Simulation summary

We ran SevenNet-0+D3(BJ) (machine-learned potential) on Sc3Al2N5 (space group C2/m) (remark: without LO-TO splitting) and found that its highest phonon wavenumber at q = 0 (without LO–TO splitting) is 709 cm⁻¹.

We ran DFT (LDA) on AlPS4 (space group I222) and found that its computed widest DOS gap near the Fermi level EF is 2.076 eV and its computed highest occupied to lowest unoccupied eigenvalue gap is 2.076 eV.

When the neutral point defect H_i in orthorhombic TiIrO4 (space group #65) (24-atom cell) is calculated with DFT-PBEsol, the largest displacement magnitude among host-lattice atoms is 0.240 angstrom.

We ran PBEsol+D3(BJ) on the neutral point defect Al_Ga in tetragonal GaAlP2 (space group #115) (32-atom cell, from the pure elements) (remark: doubtful: it includes the strain energy of another functional's geometry) and found that its formation energy E_f is -0.34 eV.

When the point defect Sb_Ge (next to 4 Ge) in trigonal Ge3C (space group #156) (1 in 27) is calculated with GFN1-xTB (tight binding), the average DOS within approximately ±0.4 eV of the Fermi level is 0.170 states/eV per atom.

We ran DFT-PBEsol on Au substituting for Ag in Ag (space group Fm-3m) (1 in 27) and found that its substitution energy is -0.19 eV.

When the point defect P_S in trigonal SnPtSSe3 (space group #156) (1 in 4) is calculated with r²SCAN+D3(BJ), the unit-cell parameter a is 3.760 angstrom, the length of lattice vector c is 10.84 angstrom, the ⟨d⟩ from the doped site to its 3 NNs is 2.587 angstrom and the volumetric strain based on volume per atom is -4.131 %.

When trigonal Mg2CdZnO4 (space group #156) is calculated with DFT (LDA), the elastic tensor component C13 is 102.3 GPa, the elastic tensor component C33 is 199.7 GPa and the elastic tensor component C44 is 30.82 GPa.

We ran DFT-r2SCAN on the point defect K_Ba in cubic BaSrZrGeO6 (space group #216) (1 in 4) and found that its substitution energy is 4.56 eV.

When the cubic LiRuIn2 (110) surface (space group #225) (6.8 Å film) is calculated with DFT-r2SCAN, the average DOS within approximately ±0.2 eV of the Fermi level is 0.532 states/eV per atom.

When the (10-10) surface of HgTe (space group P3221) (6.8 Å film) is calculated with DFT-PBE, the ionisation energy is 4.82 eV. In experiments on HgTe (F-43m), the ionisation energy is 5.5 eV (photoelectric threshold).

We ran DFT-PBEsol on the neutral point defect V_C in cubic NbC (space group #216) (32-atom cell, C-rich) and found that its formation energy E_f is 1.47 eV.

We ran DFT-r2SCAN on the wurtzite ZnS (10-10) surface (space group #186) (13.1 Å film) and found that its ionisation energy is 6.22 eV. Experiment gives ZnS (phase not stated) an ionisation energy of 7.5 eV.

We ran DFT-PBE on the point defect Se_As (next to 1 Al and 3 Ga) in monoclinic Ga2AlAs3 (space group #8) (under -1% of biaxial strain in the (001) plane, 1 in 15) (remark: doubtful: it includes the strain energy of another functional's geometry) and found that its substitution energy is 0.49 eV.

We ran optB88-vdW on the point defect C_N (site 4 of 4) in rhombohedral GaAl5N6 (space group #146) (4.17% C) and found that its computed widest DOS gap near the Fermi level EF is 3.256 eV and its computed highest occupied to lowest unoccupied eigenvalue gap is 0.377 eV.

When the (11-20) surface of InBP2 (space group P3m1) (3.7 Å film) is calculated with SevenNet-0 (machine-learned potential), the surface energy is 0.09 J m-2.

When a sheet of alpha-SnO (space group P4/nmm) (2 layers) is calculated with DFT-r2SCAN, the computed smallest direct gap is 2.497 eV. When bulk SnO (P4/nmm) is measured, the smallest direct gap is 2.5 eV.

When monoclinic SnGeSi6 (space group #8) is calculated with GFN1-xTB (tight binding), the transverse sound velocity vt of the polycrystalline aggregate is 3.501 km s⁻¹ and the θD^el is 408.1 K.

When CuAgBr2 (space group P-4m2) is calculated with PET-MAD-S 1.6 (machine-learned potential), the average volume per atom is 26.1 Å^3/atom.

We ran DFT-PBEsol on monoclinic Sc2Nb2Al3GaSb4 (space group #8) and found that its mean interatomic distance between gallium and its 6 nearest neighbouring atoms is 2.830 angstrom and its mean interatomic distance between aluminum and its 6 nearest neighbouring atoms is 2.815 angstrom.

When the rock-salt MgS (001) surface (13.1 Å film) is calculated with r²SCAN+rVV10 (remark: doubtful: it includes the strain energy of another functional's geometry), the surface energy is 0.65 J m-2.

When monoclinic Hf2ZrTiO8 (space group #6) is calculated with DFT-PBE (remark: doubtful: it includes the strain energy of another functional's geometry), the formation energy from the elements is -3.36 eV/atom.

We ran Stillinger-Weber (force field) on the rhombohedral CdZnS2 (11-20) surface (space group #160) (11.8 Å film) and found that its surface energy is 1.01 J m-2.

We ran PET-OMat-S (machine-learned potential) on monoclinic Fe2Ni (space group #12) and found that its average volume per atom is 11.4 Å^3/atom.